First-principles data

Compound & Space group & Case & Method & Remark & Result \\
\hline
Heusler FeCo2Ge & - & - & DFT-PBE & - & softest optical mode frequency at q = 0 (negative if unstable) 200.7 cm⁻¹ \\
ordered Zr0.5Ti0.5O2 & Pmma & under biaxial strain of -3% in the (001) plane & PET-MAD-S 1.6 (machine-learned potential) & - & energy relative to the unstrained structure 18.90 meV atom⁻¹; average in-plane normal stress (+ tensile, − compressive) -7.878 GPa \\
CdMnO3 & I4/mcm & - & DFT-PBE & - & volume 10.6 Å3/atom \\
AlB2-type ScB2 & - & under uniaxial strain of -1% in the [1-100] direction & DFT-PBE & - & average DOS within approximately ±0.2 eV of the Fermi level 0.304 states/eV per atom; mean magnitude of the group velocity on the Fermi surface 6.047 10⁵ m/s; energy relative to the unstrained structure 1.616 meV atom⁻¹; uniaxial stress (tension positive) -5.082 GPa \\
Li7Mn4CoO12 & C2 & under biaxial strain of +1% in the (001) plane & DFT-PBEsol & not the ground state & net magnetization 0.58 μB/atom \\
SbVS4 & P63/mmc & spins alternating (0001) planes & vdW-DF-cx & - & average DOS within approximately ±0.4 eV of the Fermi level 0.603 states/eV per atom; largest local spin magnetic moment μ_spin 0.991 Bohr magnetons \\
K2SnCl6 & Fm-3m & under uniaxial strain of +1.2% in the [110] direction & PW91 & doubtful & harmonic mean of the directional hole effective masses 1.623 m₀ \\
CaMgTe2 & P3m1 & under biaxial strain of +3.6% in the (0001) plane & DFT-PBEsol & - & energy relative to the unstrained structure 7.372 meV atom⁻¹; average in-plane normal stress (+ tensile, − compressive) 0.667 GPa \\